{"compound": "beta-TiBr3", "space_group": "P63/mcm", "system": "+3.6% biaxial strain in the (0001) plane", "method": "PBE+D3(BJ)", "highest spin moment of any atom [μ_B]": 0.206, "strain energy Es [meV per atom]": 4.701, "avg. in-plane stress (+ = tension) [GPa]": 0.753}